DFT results

According to r2SCAN+rVV10, ordered Cs0.25K0.75(11-21) (P6_3/mmc) has a surface energy of 0.12 J/m².
According to r²SCAN, the (110) surface of WPt (Fd-3m) has a surface energy of 2.35 J/m².
At the r²SCAN level, ZrTaCo4(331) (F-43m) shows a surface energy of 2.57 J/m².
According to r²SCAN, Ta2Cr3Si(130) (Cmcm) (non-spin-polarized) has a surface energy of 3.30 J/m².
At the r²SCAN level, Y4In2O(011) (P2_1/m) shows a surface energy of 0.98 J/m².
According to r²SCAN, SrAuCd(210) (Pnma) has a surface energy of 0.62 J/m².
At the r²SCAN level, the (001) surface of ZrTa11Si24 (C2) shows a surface energy of 2.21 J/m².
According to r²SCAN, Cu2ZnSiTe2S2(100) (C2) (remark: may be polar) has a surface energy of 0.87 J/m².